Calculated properties

Q: What does r2SCAN-D4//ωB97X-D3(BJ) give for gaseous SiCl(NH2) (name: amidochlorosilicon) (remark: not checked against measurements)?
A: The ionization energy without geometry relaxation is 9.24 eV, the adiabatic IP is 8.70 eV, the EA_adiab is 0.33 eV and the VDE (anion) is 1.25 eV.

Task: estimate the PBE0-D3(BJ)//ωB97X-D3(BJ) result for gaseous Ga(SH)3 (name: tris(sulfanyl)gallium) (remark: not checked against measurements).
Answer: ionization energy without geometry relaxation 9.55 eV, adiabatic IP 9.24 eV, EA_adiab 1.07 eV and VDE (anion) 2.16 eV

Q: What does r2SCAN-D4//ωB97X-D3(BJ) give for gaseous GaFCl2 (name: dichlorofluorogallium) (remark: this method's mean absolute error is over its lab check's limit)?
A: The ionization energy without geometry relaxation is 11.73 eV.

Q: What does B2GP-PLYP-D3(BJ)//ωB97X-D3(BJ) give for gaseous CH2FCH=CH2 (name: 3-fluoropropene)?
A: The ionization energy without geometry relaxation is 10.20 eV and the adiabatic IP is 9.87 eV.

Task: estimate the r2SCAN-D4//ωB97X-D3(BJ) result for gaseous Nb(NtBu)(OH)2 (name: (tert-butylimido)dihydroxoniobium) (remark: not checked against measurements).
Answer: ionization energy without geometry relaxation 7.07 eV, adiabatic IP 6.65 eV, vertical electron affinity EA_v 0.43 eV, EA_adiab 0.60 eV and VDE (anion) 0.60 eV

Task: estimate the PBE0-D3(BJ)//ωB97X-D3(BJ) result for gaseous CaCl2 (name: calcium dichloride) (remark: not checked against measurements).
Answer: ionization energy without geometry relaxation 10.28 eV, adiabatic IP 9.53 eV, vertical electron affinity EA_v 0.88 eV, EA_adiab 1.12 eV and VDE (anion) 1.36 eV

Task: estimate the PBE0-D3(BJ)//ωB97X-D3(BJ) result for gaseous YMe2(OH) (name: hydroxodimethylyttrium) (remark: not checked against measurements).
Answer: ionization energy without geometry relaxation 8.07 eV, adiabatic IP 7.60 eV, vertical electron affinity EA_v 0.50 eV, EA_adiab 0.70 eV and VDE (anion) 0.78 eV

Task: estimate the r2SCAN-D4//ωB97X-D3(BJ) result for gaseous AlMe2(hfac) (name: (hexafluoroacetylacetonato)dimethylaluminium) (remark: not checked against measurements).
Answer: ionization energy without geometry relaxation 9.00 eV, adiabatic IP 8.53 eV, vertical electron affinity EA_v 1.76 eV, EA_adiab 2.40 eV and VDE (anion) 2.77 eV

Task: estimate the ωB97M-V//ωB97X-D3(BJ) result for gaseous SnCl3(OH) (name: trichloro(hydroxo)tin) (remark: not checked against measurements).
Answer: ionization energy without geometry relaxation 12.08 eV, adiabatic IP 11.08 eV, vertical electron affinity EA_v 0.92 eV, EA_adiab 2.25 eV and VDE (anion) 3.68 eV

Q: What does ωB97M-V//ωB97X-D3(BJ) give for gaseous SiEt (name: ethylsilicon) (remark: not checked against measurements)?
A: The ionization energy without geometry relaxation is 6.81 eV, the adiabatic IP is 6.57 eV, the vertical electron affinity EA_v is 0.69 eV and the VDE (anion) is 0.82 eV.

Task: estimate the PBE0-D3(BJ)//ωB97X-D3(BJ) result for gaseous HfCl3(OAc) (name: (acetato)trichlorohafnium) (remark: not checked against measurements).
Answer: ionization energy without geometry relaxation 10.90 eV, adiabatic IP 10.14 eV, vertical electron affinity EA_v 0.49 eV, EA_adiab 0.81 eV and VDE (anion) 2.32 eV

Q: What does ωB97M-V//ωB97X-D3(BJ) give for gaseous As(OMe)2 (name: dimethoxoarsenic) (remark: not checked against measurements)?
A: The ionization energy without geometry relaxation is 7.82 eV, the adiabatic IP is 6.93 eV, the vertical electron affinity EA_v is 0.65 eV, the EA_adiab is 0.95 eV and the VDE (anion) is 1.13 eV.

Q: What does PBE0-D3(BJ)//ωB97X-D3(BJ) give for gaseous NF3 (name: nitrogen trifluoride)?
A: The ionization energy without geometry relaxation is 13.38 eV.

Task: estimate the PBE0-D3(BJ)//ωB97X-D3(BJ) result for gaseous SrBr (name: strontium monobromide) (remark: not checked against measurements).
Answer: ionization energy without geometry relaxation 5.64 eV, adiabatic IP 5.60 eV, vertical electron affinity EA_v 1.09 eV, EA_adiab 1.15 eV and VDE (anion) 1.16 eV

Task: estimate the PBE0-D3(BJ)//ωB97X-D3(BJ) result for gaseous CdBr (name: cadmium monobromide) (remark: not checked against measurements).
Answer: ionization energy without geometry relaxation 8.51 eV, adiabatic IP 8.45 eV, vertical electron affinity EA_v 2.02 eV, EA_adiab 2.29 eV and VDE (anion) 2.58 eV

Task: estimate the r2SCAN-D4//ωB97X-D3(BJ) result for gaseous CH2CHO (name: vinoxy radical) (remark: not checked against measurements).
Answer: ionization energy without geometry relaxation 10.04 eV, adiabatic IP (cation undergoes rearrangement) 9.28 eV, vertical electron affinity EA_v 1.52 eV and VDE (anion) 1.80 eV

Task: estimate the r2SCAN-D4//ωB97X-D3(BJ) result for gaseous IrOCl2 (name: dichlorooxoiridium) (remark: not checked against measurements).
Answer: ionization energy without geometry relaxation 9.54 eV, adiabatic IP 9.46 eV, EA_adiab 2.64 eV and VDE (anion) 3.17 eV

Q: What does r2SCAN-D4//ωB97X-D3(BJ) give for gaseous Ta(O)H2 (name: dihydridooxotantalum) (remark: not checked against measurements)?
A: The ionization energy without geometry relaxation is 8.61 eV, the adiabatic IP is 8.24 eV and the vertical electron affinity EA_v is 1.01 eV.

Q: What does ωB97M-V//ωB97X-D3(BJ) give for gaseous Mo(MeCp) (name: (methylcyclopentadienyl)molybdenum)?
A: The ionization energy without geometry relaxation is 5.96 eV and the adiabatic IP is 5.54 eV.

Task: estimate the r2SCAN-D4//ωB97X-D3(BJ) result for gaseous Mo(NtBu)2H2 (name: bis(tert-butylimido)dihydridomolybdenum) (remark: not checked against measurements).
Answer: ionization energy without geometry relaxation 8.46 eV, adiabatic IP 7.91 eV, vertical electron affinity EA_v 0.70 eV, EA_adiab 1.22 eV and VDE (anion) 1.70 eV

Task: estimate the B2GP-PLYP-D3(BJ)//ωB97X-D3(BJ) result for gaseous OAc (name: the neutral radical of the acetato ligand) (remark: not checked against measurements).
Answer: ionization energy without geometry relaxation 11.36 eV, adiabatic IP (cation undergoes rearrangement) 7.62 eV, vertical electron affinity EA_v 2.50 eV and VDE (anion) 3.68 eV

Task: estimate the ωB97M-V//ωB97X-D3(BJ) result for gaseous InMe(NCO) (name: (isocyanato)(methyl)indium) (remark: not checked against measurements).
Answer: ionization energy without geometry relaxation 7.98 eV, adiabatic IP 6.93 eV, vertical electron affinity EA_v 1.77 eV, EA_adiab 2.24 eV and VDE (anion) 2.53 eV

Task: estimate the PBE0-D3(BJ)//ωB97X-D3(BJ) result for gaseous GeMe2(tBu) (name: (tert-butyl)dimethylgermanium) (remark: not checked against measurements).
Answer: ionization energy without geometry relaxation 7.03 eV, adiabatic IP 6.10 eV, vertical electron affinity EA_v 0.54 eV, EA_adiab 1.21 eV and VDE (anion) 1.70 eV

Q: What does ωB97M-V//ωB97X-D3(BJ) give for gaseous ZnEt(nBu) (name: butyl(ethyl)zinc)?
A: The ionization energy without geometry relaxation is 8.60 eV.

Task: estimate the ωB97M-V//ωB97X-D3(BJ) result for gaseous Mo(CO)3(PF3) (name: tricarbonyl(trifluorophosphine)molybdenum) (remark: not checked against measurements).
Answer: ionization energy without geometry relaxation 8.30 eV, vertical electron affinity EA_v 1.42 eV, EA_adiab 1.73 eV and VDE (anion) 1.96 eV

Q: What does PBE0-D3(BJ)//ωB97X-D3(BJ) give for gaseous SiH2Cl2 (name: dichlorosilane (DCS))?
A: The ionization energy without geometry relaxation is 11.28 eV and the adiabatic IP is 11.07 eV.

Task: estimate the ωB97M-V//ωB97X-D3(BJ) result for gaseous TaHCl3 (name: trichlorohydridotantalum) (remark: not checked against measurements).
Answer: ionization energy without geometry relaxation 7.84 eV, adiabatic IP 7.44 eV, vertical electron affinity EA_v 1.42 eV, EA_adiab 1.72 eV and VDE (anion) 2.09 eV

Task: estimate the CCSD(T)//ωB97X-D3(BJ) result for gaseous YMe2 (name: dimethylyttrium) (remark: not checked against measurements).
Answer: ionization energy without geometry relaxation 5.84 eV, adiabatic IP 5.78 eV, vertical electron affinity EA_v 1.07 eV, EA_adiab 1.13 eV and VDE (anion) 1.11 eV

Q: What does r2SCAN-D4//ωB97X-D3(BJ) give for gaseous Mo(NMe2)2 (name: bis(dimethylamido)molybdenum) (remark: not checked against measurements)?
A: The ionization energy without geometry relaxation is 6.36 eV, the adiabatic IP is 5.69 eV, the vertical electron affinity EA_v is 0.17 eV, the EA_adiab is 0.26 eV and the VDE (anion) is 0.23 eV.

Q: What does ωB97M-V//ωB97X-D3(BJ) give for gaseous Cr(CO)2 (name: dicarbonylchromium) (remark: spin-contaminated)?
A: The ionization energy without geometry relaxation is 5.69 eV and the adiabatic IP is 5.27 eV.

Task: estimate the CCSD(T)//ωB97X-D3(BJ) result for gaseous TeCl(NCO) (name: chloro(isocyanato)tellurium) (remark: not checked against measurements).
Answer: ionization energy without geometry relaxation 8.78 eV, adiabatic IP 8.68 eV, vertical electron affinity EA_v 0.85 eV, EA_adiab 2.63 eV and VDE (anion) 3.89 eV

Task: estimate the CCSD(T)//ωB97X-D3(BJ) result for gaseous HfCl3(OSiH3) (name: trichloro(siloxo)hafnium) (remark: not checked against measurements).
Answer: ionization energy without geometry relaxation 11.77 eV, adiabatic IP 10.99 eV, EA_adiab 0.85 eV and VDE (anion) 2.24 eV